First-principles data

Compound; Space group; Method; Result
Ba₄Mn₂O₁₁SbTi; I4₁md, tetragonal; DFT (r2SCAN); "largest site-resolved magnetic moment 3.80 μB; μ_0M 0.00 T; E(lowest non-FM order) − E(FM) -12 meV per magnetic atom"
Cr₃NPt; P4̄m2, tetragonal; DFT (r2SCAN); "largest site-resolved magnetic moment 2.47 μB; μ_0M 0.00 T; Fermi-level spin polarization magnitude 0.00 %; E(lowest non-FM order) − E(FM) -366 meV per magnetic atom"